1. TaGe₂ (tantalum digermanide) in No. 62: SCAN density of states within about 0.4 eV of the Fermi level 0.450 states/eV per atom